DFT results

| formula | symmetry | case | method | remark | result |
|---|---|---|---|---|---|
| PtAlIn | P4/mmm | 2 + 2 superlattice | DFT-PBEsol | - | density of states within about 0.4 eV of the Fermi level 0.379 states/eV per atom |
| HfVTe4 | P-3m1 | 1/1 superlattice | DFT (LDA) | - | density of states within about 0.4 eV of the Fermi level 0.639 states/eV per atom; spin polarisation near the Fermi level 19.51 %; largest spin moment on one atom 0.772 μB; shear modulus (Hill average) 25.79 GPa; Young's modulus (Hill average) 64.66 GPa; elastic constant C11 84.58 GPa |
| HfTaTe2Se2 | Cm | - | r²SCAN+rVV10 | - | density of states within about 0.4 eV of the Fermi level 0.432 states/eV per atom |
| WRu2In | Fm-3m | - | DFT-r2SCAN | - | density of states within about 0.4 eV of the Fermi level 1.174 states/eV per atom |
| Ti6InSn | Pmm2 | 1/1 superlattice | DFT-r2SCAN | - | density of states within about 0.4 eV of the Fermi level 1.009 states/eV per atom |
| Sc4Ru2LiCu | P4/nmm | 2/2 superlattice | DFT-r2SCAN | - | density of states within about 0.4 eV of the Fermi level 0.565 states/eV per atom |
| HfLi2AgAuHg | Pm | 1/1 superlattice | DFT-HSE06 | - | density of states within about 0.4 eV of the Fermi level 0.314 states/eV per atom |
| rutile ruthenium dioxide | - | - | WC | - | density of states within about 0.4 eV of the Fermi level 0.693 states/eV per atom |
| BaSrMg4Cu2In2 | P4mm | 2/2 superlattice | DFT-r2SCAN | - | density of states within about 0.4 eV of the Fermi level 0.629 states/eV per atom |
| Ti2ON | P4/mmm | - | DFT-PBEsol | - | density of states within about 0.4 eV of the Fermi level 0.531 states/eV per atom |
| NiIn2 | I4/mcm | - | LAK | - | density of states within about 0.4 eV of the Fermi level 0.443 states/eV per atom |
| Hf3Zr3N2 | R32 | 1/1 superlattice | DFT-PBEsol | - | density of states within about 0.4 eV of the Fermi level 0.727 states/eV per atom |
| AlInSe2 | P4/mmm | 1/1 superlattice | DFT-HSE06 | - | density of states within about 0.4 eV of the Fermi level 0.377 states/eV per atom |
| HfLi2Au2Hg | Cm | - | rVV10 | - | density of states within about 0.4 eV of the Fermi level 0.399 states/eV per atom |
| Ti2TaNbBi2 | P4mm | 1/1 superlattice | DFT-HSE06 | doubtful: the average over energy may be far from the value at the Fermi level itself, and can even change the other way | density of states within about 0.4 eV of the Fermi level 0.428 states/eV per atom |
| Co3Ni | C2/m | - | DFT-PBEsol | - | density of states within about 0.4 eV of the Fermi level 1.155 states/eV per atom; spin polarisation near the Fermi level -62.22 %; largest spin moment on one atom 1.612 μB |
| C15 NbCr2 | - | - | DFT-HSE06 | - | density of states within about 0.4 eV of the Fermi level 0.661 states/eV per atom |
| ScAgCuGa | F-43m | - | DFT (LDA) | - | density of states within about 0.4 eV of the Fermi level 0.359 states/eV per atom |
| Zr8TeSe2S | P2/m | 2/2 superlattice | DFT-r2SCAN | - | density of states within about 0.4 eV of the Fermi level 0.516 states/eV per atom |
| Hf6SnGeN2 | Amm2 | 1/1 superlattice | MS0 | - | density of states within about 0.4 eV of the Fermi level 0.414 states/eV per atom |
| OsRuN4 | Pmn21 | 2/2 superlattice | DFT-r2SCAN | - | density of states within about 0.4 eV of the Fermi level 0.399 states/eV per atom; shear modulus (Hill average) 209.3 GPa; Young's modulus (Hill average) 523.0 GPa; Poisson's ratio (Hill average) 0.249; longitudinal speed of sound in a polycrystal 7.666 km/s; transverse speed of sound in a polycrystal 4.429 km/s |
| LaCd3 | Fm-3m | - | HISS | - | density of states within about 0.4 eV of the Fermi level 0.312 states/eV per atom |
| Ba2PtCu | R3m | - | rVV10 | - | density of states within about 0.4 eV of the Fermi level 0.742 states/eV per atom |
| Cr2Ru2Fe2InGa | P-4m2 | 1/1 superlattice | r²SCAN+SOC | - | density of states within about 0.4 eV of the Fermi level 0.963 states/eV per atom; largest spin moment on one atom 2.413 μB; largest orbital moment on one atom, in size 0.077 μB |
| Fe3CuBi2Sb2Te4 | Pm | 1/1 superlattice | DFT-PBEsol | not the ground state | density of states within about 0.4 eV of the Fermi level 0.884 states/eV per atom; spin polarisation near the Fermi level -57.85 %; largest spin moment on one atom 2.441 μB |
| HfCuGa | P63/mmc | - | DFT-HSE06 | - | density of states within about 0.4 eV of the Fermi level 0.477 states/eV per atom |
| TaMoV2C2 | Pm | - | r²SCAN+rVV10 | - | density of states within about 0.4 eV of the Fermi level 0.498 states/eV per atom |
| ZrTiSi2 | Pmmm | - | DFT (LDA) | - | density of states within about 0.4 eV of the Fermi level 0.556 states/eV per atom |
| Ba2Sr3Pt | Immm | - | LDA (VWN) | - | density of states within about 0.4 eV of the Fermi level 1.023 states/eV per atom |
| ScNbC2 | P63/mmc | - | TPSS | - | density of states within about 0.4 eV of the Fermi level 0.273 states/eV per atom |
| TaMoCoRh | Pmmm | - | DFT-HSE06 | - | density of states within about 0.4 eV of the Fermi level 0.601 states/eV per atom; shear modulus (Hill average) 107.4 GPa; Young's modulus (Hill average) 284.1 GPa; highest zone-centre vibration of the computed cell 256.6 cm⁻¹; Poisson's ratio (Hill average) 0.323; longitudinal speed of sound in a polycrystal 5.628 km/s |
| A15 Nb3Sn | Pm-3n | - | DFT-HSE06 | - | density of states within about 0.4 eV of the Fermi level 0.976 states/eV per atom |